r2SCAN+U+rVV10 run on ScTe2 (space group Immm) finished: enthalpy of formation = -1.1 eV atom⁻¹
Boltzmann equation in r2SCAN run on LaLu3S6 (space group P21/m) finished: off-diagonal share of the lattice thermal conductivity at 300 K from r2SCAN Boltzmann transport = 5.71 %, κ_L,max/κ_L,min at 300 K (r2SCAN, BTE) = 1.77, minimum over directions of the r2SCAN lattice thermal conductivity (LTC) at 300 K = 2.45 W m-1 K-1, ⟨Γ/ω⟩ (phonon BTE, r2SCAN, 300 K) = 1.68 %, orientation-averaged phonon thermal conductivity at 300 K from r²SCAN Boltzmann transport calculations = 3.40 W m-1 K-1
AMSET without the carriers' screening of phonons (r2SCAN's bands fitted to HSE06's, with spin-orbit coupling) run on BaP4Te2 (space group Pnma) finished: electron mobility at 600 K (AMSET) = 14 cm2/V·s, AMSET power factor at 600 K and optimal electron doping = 3.7 μW/(cm K²), n-type Seebeck coefficient S (10¹⁹ cm⁻³, 600 K, AMSET) = -331 μV K⁻¹, maximum figure of merit zT under electron doping at 600 K using an assumed lattice thermal conductivity = 0.20, electron mobility μ_e at 600 K along the second-highest-mobility axis (AMSET) = 15 cm2/V·s, 1/τ_POP (electrons, pure crystal, 600 K) = 158.6 per ps
DFT-r2SCAN run on tetragonal Mo1 N4 Ti4 (space group I4/m, no. 87) finished: minimum eigenvalue of the electron-phonon resistivity tensor ρ_e-ph at 300 K = 25.05 micro-ohm cm
r2SCAN+rVV10 run on tetragonal Sb1 Sn5 Te4 (space group I4/mmm, no. 139) finished: volume per atom = 31 A^3/atom
r2SCAN+rVV10 run on luzonite-type In0.75Ga0.25As (space group P-43m, no. 215) finished: enthalpy of formation = -0.4 eV atom⁻¹
strained cells' stresses (r2SCAN) run on hexagonal In2 P2 Sr1 (space group P63/mmc, no. 194) finished: P-wave modulus M as provided to AMSET = 104 GPa
DFT-r2SCAN run on 4H-Ag(10-10) surface finished: WF = 4.3 eV; vs observed: Ag (Fm-3m): work function 4.6 eV (approximate)